Computed values

amorphous In-Ga-Zn oxide (In:Ga:Zn = 4:1:1), In atom (bonded to 5 O; 3.92 Å from the defect) at an O vacancy (charge +2; the missing O was bonded to 2 In and 1 Ga; nearest metals In at 2.1 Å, In at 2.2 Å, Ga at 2.2 Å, In at 3.2 Å and In at 3.9 Å) | r2SCAN meta-GGA (remark: such values missed their lab check, which had only other elements; a learned potential made the glass) | C_Q(¹¹⁵In): 247 MHz | asymmetry parameter η of the electric field gradient tensor: 0.60